DFT results

InCoF6 (R-3) by OFR2 (remark: doubtful: the cells may differ in a second way, such as a distortion that only some of them made, so their differences needn't come from the stated change) => DOS within ~0.4 eV of EF 0.379 states/eV per atom
ordered Mg0.5Zn0.5Mn2Se3 (Amm2) by PBEsol => DOS within ~0.4 eV of EF 0.345 states/eV per atom, spin polarisation in the vicinity of the Fermi level -40.20 %, maximum local spin moment 4.176 μ_B
ScMn6Sn6 (P6/mmm), antimony replacing tin (site 3 of 3), 1/18 substitution by PBEsol (remark: doubtful: the average over energy may be far from the value at the Fermi level itself, and can even change the other way) => DOS within ~0.4 eV of EF 0.550 states/eV per atom, spin polarisation in the vicinity of the Fermi level -8.53 %
Pt2NiCu2Al7 (Cm) by PBEsol => DOS within ~0.4 eV of EF 0.434 states/eV per atom
Pt4InP (P4/mmm), neutral platinum-on-indium antisite defect, supercell size: 24 atoms by vdW-DF-C09 => DOS within ~0.4 eV of EF 0.422 states/eV per atom
MoSi2-type Au2Al (I4/mmm), Co substituting for Al, 1 in 9 by PBEsol => DOS within ~0.4 eV of EF 0.328 states/eV per atom, spin polarisation in the vicinity of the Fermi level -21.15 %, total spin magnetic moment of the cell 1.959 μ_B, maximum local spin moment 1.737 μ_B
Heusler TiCo2Al (Fm-3m), mercury replacing aluminum, 1/8 substitution by r2SCAN => DOS within ~0.4 eV of EF 0.431 states/eV per atom, spin polarisation in the vicinity of the Fermi level 55.04 %, total spin magnetic moment of the cell 7.061 μ_B, maximum local spin moment 0.829 μ_B
Y6RuIn2 (P-62m), neutral In-on-Ru antisite, 54-atom cell by r2SCAN => DOS within ~0.4 eV of EF 1.150 states/eV per atom
MnFe6Ga6 (Immm), neutral vacancy on the gallium sublattice (6-fold site), supercell size: 26 atoms by HSE06 => DOS within ~0.4 eV of EF 0.295 states/eV per atom, spin polarisation in the vicinity of the Fermi level -12.09 %, total spin magnetic moment of the cell 36.61 μ_B, maximum local spin moment 3.947 μ_B
Ta2NbO6 (P42/mnm), scandium replacing niobium, 1/4 substitution by PBEsol => DOS within ~0.4 eV of EF 0.329 states/eV per atom
MgZr4Cu (P4/mmm), Ca substituting for Mg, 1 in 4 by BLYP => DOS within ~0.4 eV of EF 0.927 states/eV per atom
Sc3Ir2Sn (P4/mmm) by HSE06 => DOS within ~0.4 eV of EF 0.299 states/eV per atom
TiTaAl2 (P4/mmm), zinc replacing aluminum, 1/16 substitution by PBEsol => DOS within ~0.4 eV of EF 0.627 states/eV per atom
Ta3Ti2VC6 (P-1), Hf substituting for Ta (site 2 of 2), 1 in 6 by mBEEF => DOS within ~0.4 eV of EF 0.338 states/eV per atom
WTiSiGe3 (C2) by HSE06 => DOS within ~0.4 eV of EF 0.265 states/eV per atom
WGe2 (I4/mmm), lithium replacing germanium, 1/18 substitution by r2SCAN => DOS within ~0.4 eV of EF 0.300 states/eV per atom
Ta2N (P-31m), Ga substituting for Ta, 5.56% Ga by HSE06 => DOS within ~0.4 eV of EF 0.265 states/eV per atom
La6RuIr2Rh (R3), neutral rhodium interstitial, supercell size: 30 atoms by vdW-DF2 => DOS within ~0.4 eV of EF 0.537 states/eV per atom
ZrTiSe4 (P2/m), Bi substituting for Ti, 1 in 4 by HSE06+D3(BJ) => DOS within ~0.4 eV of EF 0.252 states/eV per atom
Hf3Ge2 (P4/mbm) by optB88-vdW => DOS within ~0.4 eV of EF 0.676 states/eV per atom
Hf2ZrNbS8 (P3m1), Br substituting for S (site 1 of 8), 1 in 32 by rVV10 => DOS within ~0.4 eV of EF 0.322 states/eV per atom
Rb2NbCl6 (Fm-3m), antimony replacing niobium, 1/4 substitution by r²SCAN+SOC (remark: doubtful: the average over energy may be far from the value at the Fermi level itself, and can even change the other way) => DOS within ~0.4 eV of EF 0.604 states/eV per atom
TiRu3Al2 (P4/mmm), neutral vacancy on the ruthenium sublattice (next to 8 Al), supercell size: 24 atoms by r²SCAN+D3(BJ)+SOC (remark: doubtful) => DOS within ~0.4 eV of EF 0.540 states/eV per atom
LaCu2Zn4 (I4/mmm) by r²SCAN+SOC => DOS within ~0.4 eV of EF 0.292 states/eV per atom
ZrCuSn (P63mc) by PBEsol => DOS within ~0.4 eV of EF 0.408 states/eV per atom
YPd9In2 (P4/mmm) by HISS => DOS within ~0.4 eV of EF 0.329 states/eV per atom
Mg2Au4AgZn (P4/mmm), In substituting for Mg (14-fold site), 1 in 8 by r²SCAN+SOC => DOS within ~0.4 eV of EF 0.258 states/eV per atom
Cs2PbCrCl6 (I4/m), Au substituting for Pb, 1 in 4 by PBEsol => DOS within ~0.4 eV of EF 0.157 states/eV per atom, spin polarisation in the vicinity of the Fermi level 100 %, total spin magnetic moment of the cell 15 μ_B, maximum local spin moment 3.425 μ_B
Hf2Si (I4/mcm), Pt substituting for Hf, 1 in 16 by LDA => DOS within ~0.4 eV of EF 0.573 states/eV per atom
MgYPd4Sn2 (C2/m) by r2SCAN => DOS within ~0.4 eV of EF 0.413 states/eV per atom
ZnIn7 (Fm-3m), magnesium replacing zinc, 1/4 substitution by MS1 (remark: doubtful) => DOS within ~0.4 eV of EF 0.513 states/eV per atom
ordered Ta1.5Nb0.5CN (P-6m2), neutral vacancy on the niobium sublattice, supercell size: 32 atoms by HISS => DOS within ~0.4 eV of EF 0.297 states/eV per atom